{"formula": "As substituting for Si at the coincidence interface of C54 TiSi2(001) with N-terminated wurtzite AlN(000-1)", "case": "substituting on the most open Si site, one solute atom per 0.79 nm², matched at 4:9 surface cells, rotated by 0.1°, AlN strained by 2.5% and 1.9%, with a the shortest axis and c the longest", "xc": "DFT-r2SCAN", "remark": "not checked against measurements; an idealized interface, with no sites tried inside the AlN", "segregation energy from substitutional solution in the TiSi2 bulk (negative when the solute is bound) [eV]": 0.14}
{"formula": "W substituting for Ti at the coincidence interface of C54 TiSi2(001) with Si-terminated 3C-SiC(111)", "case": "substituting on the most compressed Ti site, one solute atom per 0.59 nm², matched at 3:7 surface cells, rotated by 10.7°, SiC strained by 1.6% and 1%, with a the shortest axis and c the longest", "xc": "DFT-r2SCAN", "remark": "not checked against measurements; an idealized interface, with no sites tried inside the SiC", "segregation energy from substitutional solution in the TiSi2 bulk (negative when the solute is bound) [eV]": 0.33}
{"formula": "Mn substituting for Ti at the (131) twin boundary in C54 TiSi2", "case": "one solute atom per 0.73 nm², with a the shortest axis and c the longest", "xc": "DFT-PBEsol", "remark": "not checked against measurements", "minimum segregation energy over all sites, relative to a substitutional site in bulk TiSi2 (negative if bound) [eV]": -0.33}
{"formula": "P substituting for Ti at the coincidence interface of C54 TiSi2(001) with two sheets of graphene", "case": "coverage one atom per 0.59 nm², 1:4 matching of surface cells, rotation 0.1°, graphene strain -2.8% and -3.4%, lattice setting a ≤ b ≤ c", "xc": "RPBE+D4", "remark": "not checked against measurements; an idealized interface, with no sites tried inside the graphene; the solute relaxes over 1 Å off that site", "minimum segregation energy over all sites, relative to a substitutional site in bulk TiSi2 (negative if bound) [eV]": -3.57}
{"formula": "Mn-for-Si substitutional defect at the coincidence heterointerface between C54 TiSi2(001) and Ti-terminated TiN(111)", "case": "substituting on the most open Si site, one solute atom per 1.38 nm², matched at 7:19 surface cells, rotated by 4.2°, TiN strained by -3.1% and -3.6%, with a the shortest axis and c the longest", "xc": "DFT-r2SCAN", "remark": "not checked against measurements; an idealized interface, with no sites tried inside the TiN; may depend strongly on the coverage; the host has moments that may be an artifact; the interface was relaxed in a higher electronic state; the solute relaxes over 1 Å off that site", "segregation energy from substitutional solution in the TiSi2 bulk (negative when the solute is bound) [eV]": -0.58}
{"formula": "P_Ti at the coincidence-site interface between C54 TiSi2(001) and bcc-Ta(110)", "case": "one solute atom every 1.18 nm², tantalum strained 1.6% and 0.2% to fit a 6:15 ratio of surface cells at 10.7° rotation, in the setting with a shortest and c longest", "xc": "RPBE", "remark": "not checked against measurements; an idealized interface, with no sites tried inside the Ta; the solute relaxes over 1 Å off that site", "minimum segregation energy over all sites, relative to a substitutional site in bulk TiSi2 (negative if bound) [eV]": -3.16}